First-principles data

PBEsol run on MnMo₆Ti(101̄1) slab [R3̄m] finished: surface energy = 3.0 J/m²
r2SCAN run on tungsten(VI) oxide (WO₃) [P4mm] finished: density = 6.91 g/cm³, cohesive energy = 6.42 eV/atom; vs experiment: WO3 (P21/c): density = 7.16 g/cm³, cohesive energy = 2439.8 kJ/mol (standard enthalpy of atomisation at 298 K)